DFT results

gas-phase reaction Al(C2H5)2Br → Al(C2H5)2 + Br by PBE0-D3(BJ) (remark: not checked against measurements) -> Δ$_r$H(298 K) 433.8 kJ/mol, reaction entropy ΔS at T = 298 K and p = 1 bar 138 J/(mol K)
gas-phase reaction Al(C2H5)2(CH3) → AlH(C2H5)(CH3) + C2H4 by PBE0-D3(BJ) (remark: the same calculation in ωB97M-V missed its lab check) -> Δ$_r$H(298 K) 133.9 kJ/mol, reaction entropy ΔS at T = 298 K and p = 1 bar 156 J/(mol K)
vapor-phase conversion of TiF$_4$ and SiCl$_4$ into TiClF$_3$ and SiCl$_3$F by exchange of ligands by PBE0-D3(BJ)//ωB97X-D3(BJ) (remark: not checked against measurements) -> Δ$_r$H(298 K) -20.4 kJ/mol
the gas-phase reaction Cu(dmap)2 → Cu(dmap) + dmap, dmap: 1-dimethylamino-2-propoxide by rev-vdW-DF2//PBE0-D3(BJ) (remark: not checked against measurements) -> Δ$_r$H(298 K) 308.2 kJ/mol
homogeneous gas reaction WO2Cl2 + SiH4 → WH(O)(SiH3O)Cl2 (addition route) by PBE0-D3(BJ)//ωB97X-D3(BJ) (remark: not checked against measurements) -> Δ$_r$H(298 K) -53.6 kJ/mol
gas-phase reaction ZnI2 → Zn + I2 by rev-vdW-DF2//PBE0-D3(BJ) (remark: not checked against measurements) -> Δ$_r$H(298 K) 227.5 kJ/mol
the gas-phase insertion WOCl4 + SiCl2 → WO(SiCl3)Cl3 by r²SCAN-D4//ωB97X-D3(BJ) (remark: the same calculation in ωB97M-V missed its lab check on transition metals' reaction enthalpies) -> Δ$_r$H(298 K) -163.7 kJ/mol
the gas-phase reaction Zr(N(CH3)2)4 → Zr(N(CH3)2)3 + N(CH3)2 by ωB97M-V//PBE0-D3(BJ) (remark: not checked against measurements) -> Δ$_r$H(298 K) 367.7 kJ/mol
gas-phase reaction Sr(OiPr)2 → SrH(OiPr) + Me2CO by ωB97M(2)//PBE0-D3(BJ) (remark: not checked against measurements) -> ΔH$_{rxn}$ at 298 K 211.0 kJ/mol
gas-phase formation of MoO$_2$ClI and HI from MoO$_2$I$_2$ and HCl by protonolysis by ωB97M-V//ωB97X-D3(BJ) (remark: this method missed its lab check on transition metals' reaction enthalpies) -> Δ$_r$H(298 K) -2.0 kJ/mol, reaction Gibbs free energy (T = 100 °C, p = 1 bar) -5.3 kJ/mol, reaction Gibbs free energy (T = 200 °C, p = 1 bar) -6.3 kJ/mol, reaction Gibbs free energy (T = 300 °C, p = 1 bar) -7.4 kJ/mol, reaction Gibbs free energy (T = 400 °C, p = 1 bar) -8.5 kJ/mol
the gas-phase reaction Al(OMe)3 → AlH(OMe)2 + HCHO by CCSD(T)//PBE0-D3(BJ) (remark: not checked against measurements) -> ΔH$_{rxn}$ at 298 K 208.5 kJ/mol
gas-phase reaction Zr(NEtMe)4 + H2O → Zr(NEtMe)3(OH) + HNEtMe by PBE0-D3(BJ) (remark: not checked against measurements) -> ΔH$_{rxn}$ at 298 K -62.2 kJ/mol, reaction entropy ΔS$_r$ (298 K, 1 bar) 40 J/(mol K)